{"compound": "VPd2NiGe2", "space_group": "P2_1/m", "system": "(001) facet, 7.2 Å thin film", "method": "r2SCAN meta-GGA", "remark": "doubtful", "specific surface energy [J/m2]": 1.51}